Calculated properties

Crystal, Case, Functional, Remark, Transition level above valence band of monoclinic HfO2 (0/-2) [eV]
defect complex V_O + 2 F near the heterointerface of a monoclinic HfO₂(001) film on amorphous SiO₂, 0.2 Å into the monoclinic HfO2 from interface 1, TASK, one site in one model; includes a wider rearrangement of the stack; the same calculation in HSE06 missed its lab check, 5.20